According to r²SCAN with spin–orbit coupling, monoclinic K2Tl3InCl6 (potassium thallium indium chloride) (C2/m, no. 12) has a r2SCAN+SOC band gap of 2.47 eV.
At the r²SCAN with spin–orbit coupling level, triclinic TiTaSbO6 (P-1, no. 2) shows a r2SCAN+SOC band gap of 2.79 eV.